DFT results

* PtF₄ (platinum(IV) fluoride) in Cmce, #64: r2SCAN+rVV10 mean Bader effective charge QB of Pt 2.05 e, mean Bader effective charge QB of F -0.51 e
* alpha-tin difluoride: r²SCAN mean Bader effective charge QB of Sn 1.60 e, mean Bader effective charge QB of F -0.80 e
* Ba₃Rh₄Si₁₆ in I4/mmm, #139: r²SCAN mean Bader effective charge QB of Ba 1.23 e, mean Bader effective charge QB of Rh -1.36 e, mean Bader effective charge QB of Si 0.11 e
* SrY₈ in Fmmm, #69: r²SCAN mean Bader effective charge QB of Sr 0.96 e, mean Bader effective charge QB of Y -0.04 e
* Hf₂NbTe₂ in I4/mmm, #139: r2SCAN+rVV10 mean Bader effective charge QB of Hf 1.04 e, mean Bader effective charge QB of Nb -0.08 e, mean Bader effective charge QB of Te -1.00 e
* CaBiAlO4 in Cmcm: r²SCAN mean Bader effective charge QB of Ca 1.62 e, mean Bader effective charge QB of Bi 1.86 e, mean Bader effective charge QB of Al 2.54 e, mean Bader effective charge QB of O -1.50 e
* Mg2ZnAl9 in P4/mmm: r²SCAN mean Bader effective charge QB of Mg 1.55 e, mean Bader effective charge QB of Zn -0.50 e, mean Bader effective charge QB of Al -0.29 e
* Fe₂ScCl₈ in Cm, #8: r2SCAN+U+rVV10 mean Bader effective charge QB of Fe 1.46 e, mean Bader effective charge QB of Sc 2.00 e, mean Bader effective charge QB of Cl -0.61 e
* terbium gallium garnet (Tb₃Ga₅O₁₂): r²SCAN mean Bader effective charge QB of Tb 2.23 e, mean Bader effective charge QB of Ga 1.95 e, mean Bader effective charge QB of O -1.37 e
* chalcopyrite-type LiPN₂: r²SCAN mean Bader effective charge QB of Li 0.89 e, mean Bader effective charge QB of P 3.61 e, mean Bader effective charge QB of N -2.25 e
* ordered Nb₃In₀.₂₅Al₀.₇₅ in Pmmm, #47: r²SCAN mean Bader effective charge QB of Nb 0.11 e, mean Bader effective charge QB of In -0.86 e, mean Bader effective charge QB of Al -0.16 e
* Lu₂GeO₅ in P2₁/c, #14: r²SCAN mean Bader effective charge QB of Lu 2.24 e, mean Bader effective charge QB of Ge 2.44 e, mean Bader effective charge QB of O -1.38 e
* K₂MnCl₂F₂ in I4/mmm, #139: r2SCAN+U mean Bader effective charge QB of K 0.87 e, mean Bader effective charge QB of Mn 1.57 e, mean Bader effective charge QB of Cl -0.80 e, mean Bader effective charge QB of F -0.85 e
* BaRuRhP₂ in I4̄m2, #119: r²SCAN mean Bader effective charge QB of Ba 1.34 e, mean Bader effective charge QB of Ru -0.04 e, mean Bader effective charge QB of Rh -0.25 e, mean Bader effective charge QB of P -0.53 e
* CaMg₃Bi₃ in R3̄, #148: r2SCAN+rVV10 mean Bader effective charge QB of Ca 1.40 e, mean Bader effective charge QB of Mg 1.50 e, mean Bader effective charge QB of Bi -1.96 e
* Sc₆Ni₂Ge in Immm, #71: r²SCAN mean Bader effective charge QB of Sc 1.14 e, mean Bader effective charge QB of Ni -2.24 e, mean Bader effective charge QB of Ge -2.35 e
* Pt2ZnAl2 in P4/mbm: r²SCAN mean Bader effective charge QB of Pt -2.33 e, mean Bader effective charge QB of Zn 0.41 e, mean Bader effective charge QB of Al 2.12 e
* PdCu₁₄Zn in Amm2, #38: r²SCAN mean Bader effective charge QB of Pd -0.47 e, mean Bader effective charge QB of Cu 0.01 e, mean Bader effective charge QB of Zn 0.31 e
* C₁₈H₁₆N₂O₂ in Pnc2, #30: r2SCAN+rVV10 mean Bader effective charge QB of C 0.22 e, mean Bader effective charge QB of H 0.06 e, mean Bader effective charge QB of O -1.22 e, mean Bader effective charge QB of N -1.20 e
* BaTi₂O₅ (BT2) in Pnma, #62: r²SCAN mean Bader effective charge QB of Ba 1.64 e, mean Bader effective charge QB of Ti 2.28 e, mean Bader effective charge QB of O -1.24 e
* IrAuIn₄ in P4/mmm, #123: r²SCAN mean Bader effective charge QB of Ir -1.37 e, mean Bader effective charge QB of Au -1.13 e, mean Bader effective charge QB of In 0.62 e
* YMnAl in Imma, #74: r²SCAN mean Bader effective charge QB of Y 1.42 e, mean Bader effective charge QB of Mn -0.72 e, mean Bader effective charge QB of Al -0.70 e
* Bi₄SnTe₇ in P3̄m1, #164: r2SCAN+rVV10 mean Bader effective charge QB of Bi 0.76 e, mean Bader effective charge QB of Sn 0.72 e, mean Bader effective charge QB of Te -0.54 e
* W₂Ru₅ZnB₂ in P4/mbm, #127: r²SCAN mean Bader effective charge QB of W 0.93 e, mean Bader effective charge QB of Ru -0.38 e, mean Bader effective charge QB of Zn 0.27 e, mean Bader effective charge QB of B -0.13 e
* Na₂LiInBr₄ in Cmcm, #63: r2SCAN+rVV10 mean Bader effective charge QB of Na 0.87 e, mean Bader effective charge QB of Li 0.89 e, mean Bader effective charge QB of In 0.75 e, mean Bader effective charge QB of Br -0.85 e
* Ti₆CuSb₂ in P6̄2m, #189: r²SCAN mean Bader effective charge QB of Ti 1.00 e, mean Bader effective charge QB of Cu -2.25 e, mean Bader effective charge QB of Sb -1.89 e
* ordered Cs₀.₂₅K₀.₇₅Br in Cmmm, #65: r2SCAN+rVV10 mean Bader effective charge QB of Cs 0.82 e, mean Bader effective charge QB of K 0.85 e, mean Bader effective charge QB of Br -0.84 e
* SrCoGe3 in I4mm: r²SCAN mean Bader effective charge QB of Sr 1.35 e, mean Bader effective charge QB of Co -0.40 e, mean Bader effective charge QB of Ge -0.32 e
* LaScMg₂ in P4/mmm, #123: r²SCAN mean Bader effective charge QB of La 0.58 e, mean Bader effective charge QB of Sc 0.80 e, mean Bader effective charge QB of Mg -0.69 e
* BaFeNpO5 in C2/c: r2SCAN+U mean Bader effective charge QB of Ba 1.62 e, mean Bader effective charge QB of Fe 1.45 e, mean Bader effective charge QB of Np 2.83 e, mean Bader effective charge QB of O -1.18 e
* Ba6PdSe5 in C2/m: r2SCAN+rVV10 mean Bader effective charge QB of Ba 1.41 e, mean Bader effective charge QB of Pd -1.28 e, mean Bader effective charge QB of Se -1.43 e
* Zr₁₈Co₅Sn₄ in Pm, #6: r²SCAN mean Bader effective charge QB of Zr 0.95 e, mean Bader effective charge QB of Co -2.12 e, mean Bader effective charge QB of Sn -1.62 e